DFT results

According to r²SCAN, F substituting for Cl in monoclinic KO3Cl (P21/m) (1 in 8) has a substitutional energy of 3.5 eV.